Calculated properties

ωB97X-D3(BJ) gives gaseous Zn(Me-amd)⁻ (singlet, rearranged, anion of: (N,N'-dimethylacetamidinato)zinc) a net atomic charge of zinc in the Hirshfeld scheme of -0.27 e. ωB97X-D3(BJ) gives gaseous RhH(PF3)3⁺ (doublet, cation of: hydridotris(trifluorophosphine)rhodium) a lowest Hirshfeld spin population on one trifluorophosphine ligand of 0.01 and a highest Hirshfeld spin population on one trifluorophosphine ligand of 0.02. B2GP-PLYP-D3(BJ)//ωB97X-D3(BJ) predicts that the gas-phase dissociative ionization e⁻ + TaCl4(dmp) → TaCl4 + dmp⁺ (rearranged) + 2 e⁻ (dmp: 3-dimethylaminopropyl) (remark: not checked against measurements) has a thermodynamic threshold energy at 0 K of 8.36 eV. r²SCAN gives an In atom (with a share of the trapped electrons; neighbours O at 2.14, 2.20, 2.27 and 2.35 Å; nearest metal Zn at 2.58 Å; 3.4 Å from the defect) at an O vacancy holding one H (charge -1; as H on metal; the missing O was bonded to 1 In, 1 Ga and 1 Zn; nearest metals Ga at 2.1 Å, Zn at 2.3 Å, Zn at 3.1 Å, In at 3.4 Å and Zn at 3.5 Å) in amorphous InGaZnO_x (In/Ga/Zn molar ratio 1/3/6) (remark: such values missed their lab check, which had only other elements; a learned potential made the glass; it may ionize in a larger cell; metals trap two of the electrons, and in HSE06 such forms are almost never as stable as charge +1) a ¹¹⁵In quadrupole coupling C_Q (eQV_zz/h) of 227 MHz and a quadrupolar asymmetry parameter η_Q of 0.39. ωB97X-D3(BJ) gives gaseous Mo(C6H6)⁻ (doublet, anion of: (benzene)molybdenum) a net atomic charge of molybdenum in the Hirshfeld scheme of -0.19 e, a Hirshfeld charge on the benzene ligand of -0.80 e, a Hirshfeld spin population on the Mo atom of 0.90 and a Hirshfeld spin population on the benzene ligand of 0.10. r²SCAN predicts that the Σ3 (44-5)/(-2-27)[1-10] asymmetric tilt grain boundary in CsCl-type RuAl has a largest interstitial void radius, measured to the nearest nucleus of 2.05 Å. rev-vdW-DF2 gives the reaction Rh(CH3C(O)CHC(CH2)O)(cod)* → Rh(cod)* + CH3C(O)CHC(CH2)O* on Rh(211) (cod: 1,5-cyclooctadiene) (remark: this method puts whole depositions too far uphill) a ΔE_r (each adsorbed species calculated separately) of -0.46 eV. r²SCAN + Boltzmann transport with a constant mean free path gives pyrite-type NiAs2 (Pa-3) (r2SCAN structure) (remark: this method missed its lab check) a normal Hall coefficient at 295 K (low field, negative for n-type conduction) of 16.5 ×10⁻¹⁰ m³/C. harmonic transition-state theory on rev-vdW-DF2 gives the step in which adsorbed NH₂ and adsorbed O react to give adsorbed NH and adsorbed OH on Co(0001) (remark: this method missed its lab check on barriers) a common logarithm of the rate constant of the forward reaction in s⁻¹ per site, at 200 °C and unit coverages of 5.6, a common logarithm of the rate constant of the forward reaction in s⁻¹ per site, at 300 °C and unit coverages of 6.8, a common logarithm of the rate constant of the forward reaction in s⁻¹ per site, at 400 °C and unit coverages of 7.7 and a log10 of the site-normalized backward rate constant in s⁻¹ at unit coverages, 300 °C of 5.3. rev-vdW-DF2 predicts that Ni-terminated δ-Ni₂Si(100) with Ta substituted for one first-layer Ni atom (indices refer to a cell with b < a < c) (remark: run without spin, though it may be magnetic) has a height of the tantalum atom over the uppermost atoms of the pristine surface of 0.25 Å, a deviation of the tantalum atom from the regular lattice position of 0.26 Å, a d_min(Ta–Si) of 2.51 Å, a d_min(Ta–Ni) of 2.53 Å, an atoms-in-molecules (AIM) charge of tantalum of 0.88 e and a maximum relaxation distance of any host atom of 0.32 Å. LAK + Boltzmann transport with a constant mean free path gives Rb2LaNb2O7 (Cmcm) (r2SCAN structure, axes c < b < a) (remark: the same calculation in r2SCAN missed its lab check; the mean Hall coefficient's sign depends on the scattering that is assumed; may not be converged; so anisotropic that a polycrystal's value can lie far from the mean; numerically unsure, as it hardly conducts in one direction) a low-field Hall coefficient R_0 for H ∥ a at T = 295 K of -11.4 ×10⁻¹⁰ m³/C, an ordinary R_H at 295 K (H ∥ b, low-field limit, negative if electron-like) of -10.6 ×10⁻¹⁰ m³/C, an ordinary weak-field Hall coefficient at 295 K with the field along the c axis (negative for electron-like carriers) of -8.62 ×10⁻¹⁰ m³/C and a direction-averaged initial slope dρ_H/dB of the ordinary Hall resistivity at 295 K (negative if electron-like) of -10.2 ×10⁻¹⁰ m³/C. r²SCAN gives phosphorus in place of an titanium atom in amorphous Ti₄₂C₁₇N₄₁ (site-averaged) (remark: not checked against measurements; a learned potential made the glass; some hops differ from the host atom's; sites were chosen for an easy hop of the host's atom) a solute–vacancy binding energy for an adjacent Ti vacancy (positive = attraction) of 0.61 eV and a Q − Q_self for the vacancy hop, with Ti as the self-diffusing atom (barrier difference less binding) of 0.00 eV.